Simulation summary

| Crystal | Case | Functional | Remark | ¹⁷O C_Q [MHz] |
|---|---|---|---|---|
| amorphous InGaZnO4 | O atom (bonded to 2 In and 2 Ga; 2.97 Å from the defect) at an O vacancy holding one H (charge -1; as H on metal; the missing O was bonded to 1 In, 1 Ga and 1 Zn; nearest metals Ga at 1.8 Å, Zn at 2.1 Å, In at 2.6 Å, Zn at 2.7 Å and Zn at 3.3 Å) | HSE06 on r²SCAN geometries | such values missed their lab check; a learned potential made the glass; it may ionize in a larger cell; metals trap two of the electrons, and in HSE06 such forms are almost never as stable as charge +1; includes a lasting rearrangement of the glass | 3.03 |